DFT results

| crystal | symmetry | theory | G-modulus [GPa] | Young's modulus [GPa] |
|---|---|---|---|---|
| ThY3N4 | Pm-3m | r2SCAN meta-GGA | 114 | 280 |